RuYPO (P4/nmm), -1% biaxial strain in the (001) plane
functional: PBEsol+DMFT
largest persistent d-electron local moment in the paramagnet: 0.040 μB
largest instantaneous d-shell moment m_inst: 1.442 μB
quasiparticle mass enhancement factor m*/mb: 1.094

VAu2 (Cmcm), +3.6% biaxial strain in the (010) plane, other dimensions held
functional: PBEsol+DMFT
largest persistent d-electron local moment in the paramagnet: 2.638 μB
largest instantaneous d-shell moment m_inst: 2.989 μB

Ta3NbFe4Co4Ga4 (P-43m), at 6 GPa
functional: PBEsol+DMFT
largest persistent d-electron local moment in the paramagnet: 0.531 μB
largest instantaneous d-shell moment m_inst: 1.726 μB
quasiparticle mass enhancement factor m*/mb: 1.774

Ni2TaAl (P4/mmm)
functional: PBEsol+DMFT
largest persistent d-electron local moment in the paramagnet: 0.067 μB
largest instantaneous d-shell moment m_inst: 1.003 μB
quasiparticle mass enhancement factor m*/mb: 1.172

TiZrGe (P-62m)
functional: PBEsol+DMFT
largest persistent d-electron local moment in the paramagnet: 0.210 μB
largest instantaneous d-shell moment m_inst: 1.643 μB
quasiparticle mass enhancement factor m*/mb: 1.171

SnCoIrMn (F-43m)
functional: PBEsol+DMFT
largest persistent d-electron local moment in the paramagnet: 3.721 μB
largest instantaneous d-shell moment m_inst: 3.851 μB

ZnNi2Sc3 (P4/mmm)
functional: PBEsol+DMFT
largest persistent d-electron local moment in the paramagnet: 0.066 μB
largest instantaneous d-shell moment m_inst: 1.017 μB
quasiparticle mass enhancement factor m*/mb: 1.111

FeHfBC (P4/nmm), +1.5% biaxial strain in the (001) plane
functional: PBEsol+DMFT
remark: not the ground state
largest persistent d-electron local moment in the paramagnet: 0.822 μB
largest instantaneous d-shell moment m_inst: 1.888 μB
quasiparticle mass enhancement factor m*/mb: 2.066

NbVBr6 (P-31m), on the lattice of NbVI6
functional: PBEsol+DMFT
largest persistent d-electron local moment in the paramagnet: 2.891 μB
largest instantaneous d-shell moment m_inst: 3.032 μB

Fe2Ba2AgN3 (Cc)
functional: PBEsol+DMFT
largest persistent d-electron local moment in the paramagnet: 3.212 μB
largest instantaneous d-shell moment m_inst: 3.369 μB

Au2Pd6Mo (C2/m)
functional: PBEsol+DMFT
largest persistent d-electron local moment in the paramagnet: 0.598 μB
largest instantaneous d-shell moment m_inst: 1.938 μB
quasiparticle mass enhancement factor m*/mb: 1.239

VNbMo2Se8 (Pmm2)
functional: PBEsol+DMFT
largest persistent d-electron local moment in the paramagnet: 0.420 μB
largest instantaneous d-shell moment m_inst: 1.859 μB
quasiparticle mass enhancement factor m*/mb: 1.241

AlCu4Co2 (C2/m)
functional: PBEsol+DMFT
largest persistent d-electron local moment in the paramagnet: 0.468 μB
largest instantaneous d-shell moment m_inst: 1.474 μB
quasiparticle mass enhancement factor m*/mb: 1.645

Ti2NbO6 (P-31m)
functional: PBEsol+DMFT
largest persistent d-electron local moment in the paramagnet: 0.186 μB
largest instantaneous d-shell moment m_inst: 1.213 μB
quasiparticle mass enhancement factor m*/mb: 1.178

Ir3Co13 (P4/mmm)
functional: PBEsol+DMFT
largest persistent d-electron local moment in the paramagnet: 1.471 μB
largest instantaneous d-shell moment m_inst: 1.843 μB
quasiparticle mass enhancement factor m*/mb: 4.134

Al3NiPdPtZr3 (P-62c)
functional: PBEsol+DMFT
largest persistent d-electron local moment in the paramagnet: 0.021 μB
largest instantaneous d-shell moment m_inst: 0.983 μB
quasiparticle mass enhancement factor m*/mb: 1.026